Simulation summary

In experiments on FeP2 (Pnnm), the density is 5.107 g/cm³ (loellingite, 298 K). According to r²SCAN, marcasite-type FeP2 [Pnnm, orthorhombic] has a density of 5.19 g/cm^3, a decomposition energy (negative if stable) of -38 meV per atom and an atomisation energy per atom of 4.25 eV atom⁻¹. According to r²SCAN+rVV10 fit to orders, MnCrOF5 [P1, triclinic] (transition: Néel) has a Curie-Weiss temperature from energy mapping of 464 K, a magnon bandwidth from energy mapping of 242 meV and a spin-wave velocity (total-energy mapping) of 3.6 km s⁻¹. At the r²SCAN+U level, V2F5 [C2/c, monoclinic] shows a net spin moment of 0.7 μB per atom. At the r²SCAN+U level, Mn2TiRuO6 [P1, triclinic] shows a net spin moment of 0.8 μB per atom.